Calculated properties

According to r2SCAN, S_O in alpha-Al₂O₃ (spin state with total moment 1 μB for defect charge +1 and 0 μB for defect charge 0) (remark: one charge is never the lowest (negative U); such energies were too low in their lab check) has a vertical emission energy if radiative (electron capture at charge +1) of 4.89 eV, a vertical photoionization energy (electron release from charge 0) of 7.06 eV, a vertical emission energy if radiative (hole capture at charge 0) of 0.09 eV and a vertical photoionization energy (hole release from charge +1) of 2.26 eV.

At the PBE0-D3(BJ)//ωB97X-D3(BJ) level, gaseous Ga(SH) (name: (sulfanyl)gallium) (remark: not checked against measurements) shows a vertical ionization energy of 8.81 eV, an adiabatic ionization energy of 8.81 eV, a vertical electron affinity of 0.26 eV, an adiabatic electron affinity of 0.35 eV and an anion vertical detachment energy of 0.39 eV.

At the HSE06 on r²SCAN geometries level, an O atom (bonded to 2 In and 1 Ga; 2.03 Å from the defect) at interstitial H (charge +1; as a hydroxyl; nearest metals In at 2.7 Å, In at 2.7 Å, In at 2.9 Å, Ga at 2.9 Å and In at 3.0 Å) in amorphous In-Ga oxide (In:Ga = 1:1) (remark: such values missed their lab check; a learned potential made the glass; the sign means little, as η is near 1) shows a quadrupole coupling C_Q of ¹⁷O of -3.92 MHz.

According to a collision-limit estimate on ωB97M-V//PBE0-D3(BJ), the gas-phase reaction Ru(nacnac)3 → Ru(nacnac)2 + nacnac (nacnac: N,N'-dimethyl-2,4-pentanediiminato) (remark: not checked against measurements; a ground state's spin is unsure) has a log10 of an upper bound on the high-pressure rate constant in s⁻¹ (200 °C) of -13.8, a log10 of an upper bound on the high-pressure rate constant in s⁻¹ (300 °C) of -7.4 and a log10 of an upper bound on the high-pressure rate constant in s⁻¹ (400 °C) of -3.0.

At the DD-PBE0 on HSE06 geometries level, Bᵢ in diamond cubic Si (space group Fd3̄m) (charge 0, spin 1/2, about Cs symmetry, nucleus: Si with 4 Si at 2.32 to 2.35 Å, 6.67 Å from the atom with the most spin) (remark: this charge is never the stable one; the isotropic part lacks core polarization) shows an isotropic ²⁹Si hyperfine coupling a of -16.1 MHz and an axial ²⁹Si hyperfine coupling b (A∥ = a + 2b) of -1.75 MHz.

According to HSE06, a nearest-neighbor O_C–O_C pair in 4H-SiC (4H polytype, charge +1, spin 1/2, on the hexagonal site of C and the hexagonal site of C, about C1 symmetry, nucleus: Si with 3 C at 1.86 to 1.93 Å and 1 Si at 2.36 Å, 3.25 Å from the atom with the most spin) (remark: this charge is never the stable one) has a net spin on the atom (in its Voronoi cell) of 0.039 electrons, a net s spin on the atom (in its PAW sphere) of -0.004 electrons, a net p spin on the atom (in its PAW sphere) of -0.005 electrons and a net d spin on the atom (in its PAW sphere) of 0.010 electrons.

According to r2SCAN, Sn-doped t-Hf₀.₅Zr₀.₅O₂ (P42/nmc, 6.25% Sn on cation sites) (fully relaxed, single Hf₁₅Zr₁₅Sn₂O₆₄ SQS) (remark: the same calculation in r2SCAN+rVV10 missed its lab check; the tetragonal cell is distorted, and is tetragonal only on average; functionals disagree widely) has a mean static permittivity (at fixed strain) of 38.3, a lowest principal static permittivity (at fixed strain) of 18.2, a middle principal static permittivity (at fixed strain) of 44.3 and a highest principal static permittivity (at fixed strain) of 52.5.

According to HSE06, a nearest-neighbor N_P–Vac_P pair in zincblende InP (space group F4̄3m) (at the lowest point of the migration energy curve) (remark: a rival form or path lies close; the same calculation in r2SCAN missed its lab check) has a lowest principal value of the elastic dipole (positive if it expands the crystal) (charge +1, Fermi level at the valence band top) of -19.4 eV, a middle principal value of the elastic dipole (positive if it expands the crystal) (charge +1, Fermi level at the valence band top) of -13.1 eV and a highest principal value of the elastic dipole (positive if it expands the crystal) (charge +1, Fermi level at the valence band top) of -8.8 eV.

At the r²SCAN+rVV10 level, the reaction [C2H3O2]* + Ru(tmm)(CO)3 → [C2H3O2]Ru(tmm)(CO)2* + CO (Ru(tmm)(CO)3 = tricarbonyl(trimethylenemethane)ruthenium) at a full inhibitor layer of acetic acid (bound by AcOH + OH* → C2H3O2* + H2O; 3.4 per nm²), less one molecule per cell, on OH-terminated amorphous SiO₂ (4.1 OH nm⁻²) (cell footprint 1.45 nm²) (remark: an unconfirmed saddle; one patch of a glass that a learned potential made; the slab has a lower form) shows a reacting Ru-O distance at the transition state of 2.58 Å and a reacting Ru-C distance at the transition state of 2.75 Å.

At the HSE06 level, Co_Hf in ordered Hf₀.₅Zr₀.₅O₂ (space group Pc) (μ_tot(q = +1) = 2 μB, μ_tot(q = 0) = 3 μB, q = 0 in a metastable atomic configuration) (remark: the same atoms are lower as another defect; the carrier changes its orbital on the way; a real capture probably passes through an excited state; the host also self-traps holes; such barriers missed their lab check, and real ones can be far lower) shows a Marcus capture barrier (hole capture at charge 0) of 0.02 eV.

At the PBEsol ΔSCF on r²SCAN+rVV10 geometries level, a surface N atom (bonded to H and 2 Si, and to Hf of the adsorbate; donating an H bond to N; 0.9 Å below the adsorbate-free surface's top heavy atom) beside reacted HfBr4 (split into Br3Hf (on N) and Br (on Si)) on amorphous Si₃N₄ slab terminated by NH₂ (4.3 nm⁻²) and NH (4.3 nm⁻²) (adsorption density 0.86 nm⁻²) (remark: its lab check passed, but had no case like this; one small patch, and a learned potential made the glass; the surface is metastable, as it has a lower form; other products may be lower) shows a core-level N 1s binding energy (from the vacuum level of the adsorbate-free surface, calibrated to one measured line) of 402.15 eV and a core-level N 1s binding-energy shift (relative to the substrate's own line) of 0.98 eV.

According to ωB97M-V/SMD//B3LYP-D4 with no outer waters, aqueous [SiF(OH)3] (tetrahedral, singlet) has a HOMO energy of -12.320 eV, a LUMO energy (may be a diffuse state) of 0.574 eV, a continuum solvation energy of -50.3 kJ/mol and a dipole moment of 0.83 D.

At the rev-vdW-DF2 level, Ru(hfac)2(CO)2 adsorbed on Ru(0001) (hfac: hexafluoroacetylacetonate) shows a longest C-F bond length within the adsorbate of 1.39 Å.

At the PBE0-D3(BJ) on r²SCAN+rVV10 geometries level, the reaction Si-H + HF → Si-F + H2 of one molecule with one Si-H bond in silicon-rich hydrogenated amorphous silicon nitride (SiN:H) with 13% H (modelled as Si52N56H16) (at one 1.48 Å bond picked as typical, with the attacked Si bonded to 1 H, 2 N and 1 Si, and the leaving H to 1 Si) (remark: barely checked against measurements; the glass is a bond-switching model; probably about 0.2 eV too low, to judge by coupled cluster on molecules) shows a transition-state energy (relative to the free gas and the empty glass) of 1.40 eV and an activation barrier (from the molecule's lowest state beside the bond) of 2.09 eV.

At the HSE06 level, N on O's site next to a vacancy of In in InGaZnO4 (space group P2/m) (with its cations ordered, in its lowest form at each charge) (remark: the supercell may bias an open shell's anisotropy; a charge isn't stable at this strain; not checked against measurements) shows a change in formation energy at a hydrostatic volume change of +1.5% (charge +1, Fermi level at the valence band top) of -135 meV and a change in formation energy at -1% strain under uniaxial stress along [100] (charge +1, Fermi level at the valence band top) of 23 meV.

At the HISS level, V_O in amorphous Ga-Zn-O (Ga:Zn = 1:1 at. ratio) (sample average) (remark: a learned potential made the glass; not checked against measurements) shows a transition level below conduction band (+2/0, between each charge's most stable site) of 0.37 eV.

According to r2SCAN, interstitial N at the Σ7 (321)[-111] symmetric tilt grain boundary in CsCl-type NiAl (3.26 at/nm² of solute) has a shortest N-Al distance of 1.92 Å, a shortest N-Ni distance of 2.01 Å, a Bader charge of the N solute of -2.30 e and an expansion normal to the boundary, relative to the clean one of 0.14 Å.

According to PBEsol, H_N in w-AlN (in the q = +2 charge state) has an on-site force constant of H (softest direction) of 2.3 eV/Å², an on-site force constant of H (intermediate direction) of 2.9 eV/Å² and an on-site force constant of H (stiffest direction) of 2.9 eV/Å².

At the r²SCAN+rVV10 on rescaled PBEsol geometries level, the (9 9 -2) surface of W (space group Im3̄m) (miscut from (110), without reconstruction) (remark: not checked against measurements) shows a work function of 4.7 eV.

According to HSE06 (partly with r²SCAN force constants) + T-matrix and Boltzmann transport, Zr_Mg in rocksalt MgO (defect charge +2, concentration 1e20 cm⁻³, carrier-phonon scattering not included) (remark: the same calculation in r2SCAN missed its lab check on dopants that give free carriers; the defect's scattering is probably a little low) has a mean phonon-defect scattering rate (2 THz) of 0.69 ns⁻¹, a mean phonon-defect scattering rate (3 THz) of 4.4 ns⁻¹, a mean phonon-defect scattering rate (4 THz) of 28 ns⁻¹, a mean phonon-defect scattering rate (6 THz) of 180 ns⁻¹, a mean phonon-defect scattering rate (8 THz) of 110 ns⁻¹ and a mean phonon-defect scattering rate (12 THz) of 200 ns⁻¹.

At the DD-RSH-CAM level, H_S in 3R-MoS₂ (space group R3m) (at the 3a Wyckoff position with 3 Mo nearest neighbours, average distance 2.40 Å) shows a distance from the H atom to its nearest neighbour, Mo (charge +1) of 2.05 Å, a displacement of the H atom from the lattice site (charge +1) of 0.55 Å, a distance from the H atom to its nearest neighbour, Mo (charge 0) of 2.03 Å and a displacement of the H atom from the lattice site (charge 0) of 0.61 Å.

According to ωB97M-V/SMD//B3LYP-D4, the initial intermediate in the aqueous H₃PO₄-mediated hydrolysis of the Si-N linkage in Si(NH₂)₂F-NH₂ (a molecular model of silicon nitride) (3 further explicit waters, etchant at 1 mol/L, associative path; at this point: adduct) has a Si-N Wiberg bond order (bond to the leaving group) of 0.45, an intrinsic atomic orbital charge on the central Si of 1.82 e, an intrinsic atomic orbital charge on the leaving N of -0.78 e and a Si-O Wiberg bond order (new bond) of 0.53.

At the B2GP-PLYP-D3(BJ)//ωB97X-D3(BJ) level, gaseous MoBr2(CO) (name: dibromo(carbonyl)molybdenum) (remark: not checked against measurements; spin-contaminated) shows a vertical electron affinity of 2.15 eV.

According to r²SCAN+rVV10, acetylacetone (enol) adsorbed on hydroxylated monoclinic ZrO2(-111), with 4.5 bridging OH per nm² (coverage 0.75 per nm², intact) (remark: at best metastable, as a reacted form is lower in r2SCAN+rVV10; a bond of the surface opens) has a deformation energy of the surface of 1.59 eV, a deformation energy of the adsorbate of 1.86 eV, an interaction energy of the deformed adsorbate and surface of -4.74 eV and a nonlocal dispersion term of the adsorption energy of -0.51 eV.

At the r2SCAN level, Zr_Cu in θ-CuAl₂ (space group I4/mcm) (remark: not checked against measurements) shows a relaxation volume of 20.3 Å³, a slope of the formation energy with tensile biaxial strain in the (001) plane of -4 meV/% and a slope of the formation energy with tensile strain under uniaxial stress along [100] of -1 meV/%.

According to r2SCAN, a Ga atom (bonded to 5 O; to 6 O without the defect; 3.74 Å from the defect) at an O vacancy (charge 0; the missing O was bonded to 1 In and 2 Ga; nearest metals Ga at 1.6 Å, Ga at 1.8 Å, In at 2.2 Å, Ga at 3.2 Å and Ga at 3.5 Å) in amorphous In-Ga oxide (In:Ga = 1:2) (remark: such values missed their lab check; a learned potential made the glass) has a quadrupole coupling C_Q of ⁷¹Ga of -22.1 MHz and a field-gradient asymmetry η of 0.82.

At the LAK on r²SCAN geometries level, an O atom (bonded to 3 In and 1 Zn; 3.22 Å from the defect) at an O vacancy (charge 0; the missing O was bonded to 2 In and 1 Ga; nearest metals In at 1.5 Å, In at 1.6 Å, Ga at 2.9 Å, Ga at 3.1 Å and In at 3.4 Å) in amorphous indium gallium zinc oxide with an atomic ratio of In:Ga:Zn = 3:1:2 (remark: such values missed their lab check; a learned potential made the glass; it may ionize in a larger cell; includes a lasting rearrangement of the glass) shows a quadrupole coupling C_Q of ¹⁷O of -1.76 MHz.

At the PBEsol level, (Mg, Ti) co-doped layered hexagonal GaN with 4.17% Mg and 4.17% Ti on the cation sites, layers held flat (fully relaxed, single Ga₄₄Mg₂Ti₂N₄₈ SQS) (remark: not checked against measurements) shows an energy relative to the wurtzite phase of 402.9 meV per formula unit.

At the HSE06 level, interstitial B in monoclinic HfO2 (space group P21/c) (net spin 0 μB at charge +1 and 1 μB at charge 0) (remark: one charge is never the lowest (negative U); such energies were too low in their lab check) shows a vertical photoionization energy (electron release from charge 0) of 2.11 eV.

At the r²SCAN+rVV10 with HSE06 band edges level, As on O's site in alpha-SnO (space group P4/nmm) (remark: this method missed its lab check) shows a highest stable charge of 0.00 e and a lowest stable charge of -1 e.

At the PBEsol level, perovskite SrTiO₃ with 1 Sr replaced by Ba in a supercell of 4 formula units (film orientation: (001), biaxial strain: -1%, SG: P4mm) (remark: not checked against measurements; for one orientation of the dopants; its symmetry isn't settled) shows a computed band gap of 1.9 eV.

According to harmonic transition-state theory on RPBE//rev-vdW-DF2, the elementary step MoCl₄* → MoCl₃* + Cl* on NH-covered Mo(110) with 7.1 preadsorbed NH per nm² (1.12 nm² of surface per periodic cell) (remark: the layer has a lower arrangement that the search missed; the barrier may be far too high, as the path may not begin at the reactant's lowest pose; the layer rearranges into a higher form than its reference, and a lower one may exist; the search may have missed a lower arrangement of the layer; may be too fast, as any rise to the separated fragments isn't counted) has a log10 of the reaction probability per collision from the gas (300 °C, if the layer doesn't block it) of 0.0.